First-principles data

With r2SCAN, we obtain for molybdenum-site tantalum (Ta_{Mo}) in MoNi7 in Fm-3m (sublattice concentration 1/4) a unit-cell edge length a of 7.089 angstrom, a mean distance between the dopant and its 12 nearest neighbours of 2.524 angstrom and a change in average atomic volume of 0.469 %.
With SevenNet-0 (machine-learned potential), we obtain for arsenic-site nitrogen (N_{As}) (site 3 of 8) in Al3As8In5 in R3m (sublattice concentration 1/24) an energy of substitution of 1.33 eV.
Calculations on MgHg3O2S2 in C2 with r2SCAN yield a bulk modulus K of 73 GPa.
With vdW-DF-cx, we obtain for gold-site copper (Cu_{Au}) in AlAu2Hf3 in Fd-3m (sublattice concentration 1/8) (remark: doubtful: it includes the strain energy of another functional's geometry) an energy of substitution of 0.56 eV.
Calculations on tungsten-site molybdenum (Mo_{W}) (next to 6 Si, 2 Ti and 4 W) in Si8Ti3V3W2 in Pmm2 (sublattice concentration 1/4) with OFR2 (remark: doubtful: it includes the strain energy of another functional's geometry) yield an energy of substitution of -0.36 eV.
Calculations on the (11-20) surface of Y4CuZn2Ga in R-3m (12.4 Å film) with r2SCAN yield a D(E) averaged from about 0.2 eV below to about 0.2 eV above E_F of 0.778 states/eV per atom.
With r2SCAN, we obtain for the (11-20) surface of SrFeO6I in P312 (7.8 Å film) (remark: not the ground state) a valence band maximum below the vacuum level of 6.43 eV.
Calculations on NbW4 in C2/m with PBEsol yield a θ_D from elastic constants of 374.7 K.
Calculations on Br4ORbV in C2 with r²SCAN+D3(BJ) yield a unit-cell edge length a of 12.30 angstrom, a b lattice parameter of 4.533 angstrom and a c lattice constant of 7.450 angstrom.
With HSE06, we obtain for the (100) Al2InNP2 surface in I-4m2 (9.4 Å thick) a computed bandgap energy of 1.24 eV.
With r²SCAN+SOC, we obtain for Li substituting for Zn (site 2 of 3) in Ba2Zn4In3Sn in P-4m2 (1 in 16) a D(E) averaged from about 0.4 eV below to about 0.4 eV above E_F of 0.406 states/eV per atom.
Calculations on barium-site hafnium (Hf_{Ba}) in Ba2LaO6Ta in R-3 (doped with 25% hafnium) with HSE06 yield a mean distance between the dopant and its 3 nearest neighbours of 2.194 angstrom and a change in average atomic volume of -4.954 %.
Calculations on Cu3InP2O8 in C2/m with HSE06 yield a formation energy of -1.64 eV atom⁻¹.
Calculations on the (110) surface of BaAg3Sb2 in C2/m (4.4 Å film) with HSE06 yield a computed direct band gap of 0.322 eV.
Calculations on Cu substituting for Ir in Mn2IrCo2PtAl2 in P-4m2 (1 in 4) with r2SCAN yield a D(E) averaged from about 0.4 eV below to about 0.4 eV above E_F of 0.312 states/eV per atom, a spin polarization P close to the Fermi level of 51.48 %, a total magnetic moment per cell of 38.13 μ_B and a maximum site-projected spin moment of 3.525 μ_B.
Calculations on Ga substituting for Ge in MgLa2GeO6 in R-3 (1 in 7) with r²SCAN-L yield a computed largest eigenvalue gap in the neighborhood of the Fermi level of 4.530 eV and a computed ε(lowest unoccupied) − ε(highest occupied) of 0.000 eV.
Calculations on Nb2Ru in I4/mmm with PBEsol yield a lowest zone-center optical phonon frequency (negative if imaginary) of 145.2 cm⁻¹.
Calculations on the (101) CoMg2Sc2 surface in I4/mmm (12.3 Å thick) with PBEsol+SOC yield a D(E) averaged from about 0.2 eV below to about 0.2 eV above E_F of 0.779 states/eV per atom, a maximum site-projected spin moment of 0.518 μ_B and a largest single-atom μ_orb (magnitude) of 0.022 μ_B.
Calculations on HfZr3W4Ag4 in I4mm with PET-OMat-S (machine-learned potential) yield an atomic volume of 18.4 Å3/atom.
Calculations on a neutral indium vacancy (V_{In}) (site 1 of 8) in As3In8P4Sb in P3m1 (48-atom cell, μ_i = μ_i(pure element)) with HSE06 (remark: doubtful: it includes the strain energy of another functional's geometry) yield an E_f of 4.87 eV.
Calculations on yttrium-site titanium (Ti_{Y}) in CuRuY in C2/m (sublattice concentration 1/12) with r2SCAN yield a D(E) averaged from about 0.4 eV below to about 0.4 eV above E_F of 0.660 states/eV per atom.
Calculations on the (110) surface of AuAsTe in Pnma (8.5 Å film) with PBEsol yield a surface energy γ of 0.37 J/m^2.
With PET-OMat-S (machine-learned potential), we obtain for Nb8Cu3NiAl12 in R-3m a bulk modulus K of 143 GPa.
Calculations on a neutral B interstitial in Ba2Pt3ZnSi4 in P-4m2 (30-atom cell) with GAM yield a D(E) averaged from about 0.4 eV below to about 0.4 eV above E_F of 0.421 states/eV per atom.
Calculations on Mo2RhTa3 in P4/mmm with MGGAC yield a D(E) averaged from about 0.2 eV below to about 0.2 eV above E_F of 0.603 states/eV per atom.
Calculations on Mg5Zr4 in I4/mmm with HSE06 yield a D(E) averaged from about 0.4 eV below to about 0.4 eV above E_F of 0.552 states/eV per atom, a G_VRH of 36.85 GPa, a Hill-averaged Young's modulus of 92.04 GPa, a single-crystal elastic constant C11 of 116.7 GPa, a single-crystal elastic constant C12 of 9.72 GPa and a single-crystal elastic constant C13 of 53.92 GPa.
With PBEsol, we obtain for Y4O3 in Fmmm (remark: doubtful: it relaxed to a cell whose proportions differ from the given one's by over 8%) a D(E) averaged from about 0.4 eV below to about 0.4 eV above E_F of 0.582 states/eV per atom.
With HSE06, we obtain for the (101) CaCo4Ge4La surface in P4/mmm (14.8 Å thick) a computed bandgap energy of 0.00 eV.
With r2SCAN, we obtain for GaInSTe in Pm an electron band mass of 0.17 m₀.
With PBEsol, we obtain for a neutral P interstitial in NiHfP2 in P4/nmm (32-atom cell) (remark: doubtful: the average over energy may be far from the value at the Fermi level itself, and can even change the other way) a D(E) averaged from about 0.4 eV below to about 0.4 eV above E_F of 0.407 states/eV per atom.
Calculations on indium-site mercury (Hg_{In}) (site 1 of 2) in AlAs2In3P2 in Amm2 (doped with 8.33% mercury) with r2SCAN yield a unit-cell edge length a of 4.131 angstrom, a b lattice parameter of 8.353 angstrom, a c lattice constant of 11.85 angstrom, a mean distance between the dopant and its 4 nearest neighbours of 2.593 angstrom and a change in average atomic volume of -0.197 %.
With MACE-MPA-0 (machine-learned potential), we obtain for the (10-10) Al5Si surface in P-62m (12.7 Å thick) a surface energy γ of 0.85 J/m^2.